Computed values

At the r2SCAN+rVV10 level, an SnS-type monolayer of Pb$_{2}$SeTe (Pb and Se above, Pb and Te below) (homogeneous switching at fixed cell, TS geometry) (remark: not checked against measurements) shows a shortest Pb-Se distance (Pb with 5 neighbors) of 2.80 Å, a longest Pb-Se distance (Pb with 5 neighbors) of 3.41 Å, a shortest Pb-Te distance (Pb with 5 neighbors) of 3.00 Å and a longest Pb-Te distance (Pb with 5 neighbors) of 3.24 Å.